Within AM05, orthorhombic AgCoCu2 [Pmm2, no. 25] (uniaxial [001] strain of +0.8%) is found to have a density of states within about 0.2 eV of the Fermi level of 0.888 states/eV per atom, a mean Fermi velocity of 2.923 10⁵ m/s, a spin polarisation near the Fermi level of -62.04 %, a largest spin moment on one atom of 1.520 μB, an energy relative to the unstrained cell of 0.332 meV/atom and a uniaxial stress, positive in tension of 1.137 GPa. Cu2PF [R-3m] was studied in LDA, where its density of states within about 0.2 eV of the Fermi level equals 0.323 states/eV per atom and its mean Fermi velocity equals 5.900 10⁵ m/s. monoclinic ordered Si0.5Ge2.5N4 [Cc, no. 9] was studied in r²SCAN, where its formation energy equals -0.35 eV per atom. tetragonal ordered Ge0.5Si2.5N4 [I-4, no. 82] (uniaxial [110] strain of +0.75%) was studied in LDA (remark: doubtful), where its electron effective mass equals 0.60 electron masses. Within GGA-PBEsol, MnP-type PdGe [Pnma] is found to have a formation energy of -0.50 eV per atom. Within PET-OMat-S (machine-learned potential), MgZnO2 [R3m] (+1.2% biaxial strain in the (0001) plane) is found to have an energy relative to the unstrained cell of 2.694 meV/atom and a mean in-plane stress, positive in tension of 2.844 GPa. Within GGA-PBEsol, tetragonal NaPZn [P4/nmm, no. 129] (uniaxial [001] strain of +3%) is found to have an energy relative to the unstrained cell of 2.952 meV/atom and a uniaxial stress, positive in tension of 1.833 GPa. Mg3Mn2O6 [R-3c] was studied in r²SCAN, where its largest spin moment on one atom equals 4.410 μB. Within LDA, face-centered cubic metallic silver (at p = 7.5 GPa) is found to have a density of states within about 0.2 eV of the Fermi level of 0.263 states/eV per atom, a mean Fermi velocity of 14.17 10⁵ m/s, a Drude plasma energy (mean over directions) of 9.221 eV and a resistivity times mean free path, ρλ (mean over directions) of 8.316 10⁻¹⁶ Ω m². As measured, Ag (Fm-3m) at ambient pressure has a plasma energy of 9.2 eV (Drude fit with constant interband permittivity). monoclinic ScTaO4 (scandium orthotantalate) [Pc, no. 7] (-2% (010) biaxial strain) was studied in GGA-PBE, where its calculated band gap equals 3.21 eV. Within PBE+D3(BJ), hexagonal MoS2Se2Ta [P-6m2, no. 187] is found to have a formation energy of -0.85 eV per atom. trigonal Al3NP2 [P3m1, no. 156] was studied in GGA-PBE, where its formation energy equals -0.59 eV per atom. Within RPBE+D4+SOC, trigonal Hg2Se3Te3Zn4 [P3m1, no. 156] is found to have a formation energy of -0.31 eV per atom. Within EAM (force field), PtNiCu6 [P4/mmm] is found to have a lowest optical phonon at the zone centre (negative if imaginary) of 104.5 cm⁻¹. orthorhombic Hf2IrNbO8 [Cmm2, no. 35] was studied in MACE-MPA-0 (machine-learned potential), where its lowest optical phonon at the zone centre (negative if imaginary) equals 65.32 cm⁻¹. Within MACE-MPA-0 (machine-learned potential), trigonal ordered Zn0.875Hg0.125S [P3m1, no. 156] is found to have an elastic constant C44 of 25.13 GPa. Within GGA-PBE, tetragonal GaInN4Sc2 [I4/mmm, no. 139] (+1.5% (001) biaxial strain) is found to have a strain normal to the (001) plane of -1.216 %. Within AM05, triclinic As2F12KTl [P-1, no. 2] (remark: doubtful) is found to have a hole mass (harmonic mean over directions) of 6.022 m_e. SiGeO4 [Cmmm] (-0.75% biaxial strain in the (001) plane) was studied in GGA-PBEsol, where its static dielectric constant equals 11.8. orthorhombic CrSe4Ta [Cmmm, no. 65] was studied in SevenNet-l3i5 (machine-learned potential) (remark: without LO-TO splitting), where its highest zone-center phonon equals 243 cm⁻¹. Within GGA-PBEsol, monoclinic CoF4Ni [P21/c, no. 14] is found to have a shortest distance from Ni to its first shell of neighbours of 1.991 Å and a longest distance from Ni to its first shell of neighbours of 2.000 Å. monoclinic AlAsIn7Sb7 [Pm, no. 6] was studied in r²SCAN, where its mean distance from the Sb site to its 4 nearest neighbours equals 2.810 Å. Within GGA-PBEsol, hexagonal FeNiPt2 [P-6m2, no. 187] is found to have a density of 15.80 g/cm³, a mean distance to the nearest neighbour of 2.628 Å, a lattice constant a of 2.685 Å, a lattice constant c of 8.493 Å and a mean distance from the Pt site to its 12 nearest neighbours of 2.657 Å. When FeNiPt2 (ferronickelplatinum, P4/mmm) is measured, the density is 15.39 g/cm³ (calculated from X-ray cell). Within PBE0, NaCl-type caesium fluoride is found to have a calculated band gap of 7.98 eV. In experiments on it, the band gap is 9.9 eV (rocksalt). Within PET-OMat-S (machine-learned potential), trigonal Al3AsP2 [P3m1, no. 156] is found to have a shear modulus (Hill average) of 44.36 GPa, a Young's modulus (Hill average) of 111.6 GPa, an elastic constant C11 of 144.2 GPa, an elastic constant C12 of 47.47 GPa, an elastic constant C13 of 38.39 GPa and an elastic constant C33 of 153.5 GPa. rhombohedral Al4Te3 [R-3m, no. 166] was studied in PBE+D3(BJ) (remark: without LO-TO splitting), where its highest zone-center phonon equals 289 cm⁻¹. trigonal GaIn3SSe3 [P3m1, no. 156] (at p = 4 GPa) was studied in PBE+D3(BJ) (remark: without LO-TO splitting), where its highest zone-center phonon equals 294 cm⁻¹. ScCu2InO4 [P-3m1] was studied in MACE-MPA-0 (machine-learned potential), where its shear modulus (Hill average) equals 36.16 GPa, its Young's modulus (Hill average) equals 98.80 GPa, its elastic constant C11 equals 175.5 GPa, its elastic constant C12 equals 71.14 GPa, its elastic constant C13 equals 86.01 GPa and its elastic constant C33 equals 316.2 GPa. tetragonal O7RuSr3Ti [I4mm, no. 107] ((110) biaxial strain, ε_∥ = -4.5%, ε_⊥ = 0) was studied in GGA-PBEsol (remark: doubtful), where its magnetic moment equals 0.02 μB per atom. Within r²SCAN, tetragonal Al3Ga2In2P7 [I-4m2, no. 119] (remark: doubtful) is found to have an electron effective mass of 0.35 electron masses. monoclinic C2HfSi [Pm, no. 6] was studied in PET-OMat-S (machine-learned potential), where its bulk modulus equals 149 GPa. Within HSE, a 2D slab of BiScSe2Te is found to have a calculated smallest direct gap of 2.283 eV.